{"compound": "the reaction CHCH(CH)O* → CHCHO* + CH* on Ir(100)", "method": "r2SCAN+rVV10//rev-vdW-DF2", "remark": "the same calculation in rev-vdW-DF2 missed its lab check", "barrier height from the adsorbed reactant to the transition state [eV]": 0.55}
{"compound": "dissociation of adsorbed HCHO to adsorbed CH2 and O on Rh(111) with 1.9 preadsorbed acetylacetonate ligands per nm²", "system": "1.57 nm² cell, acac: acetylacetonate", "method": "optB88-vdW//rev-vdW-DF2", "remark": "the same calculation in rev-vdW-DF2 missed its lab check on clean surfaces' barriers", "barrier height from the adsorbed reactant to the transition state [eV]": 1.08, "activation barrier for the back reaction starting from separately adsorbed products [eV]": 1.13}
{"compound": "dissociation of adsorbed MoOCl4 into adsorbed MoCl4 and O on Cl-precovered Mo(321) (7.2 Cl atoms per nm²)", "system": "surface cell area 1.11 nm²", "method": "rev-vdW-DF2", "remark": "this method missed its lab check on clean surfaces' barriers; an adsorbed state may be short-lived; it may split as it lands; the layer rearranges into a higher form than its reference, and a lower one may exist; further bonds break past the saddle", "barrier height from the adsorbed reactant to the transition state [eV]": 0.05}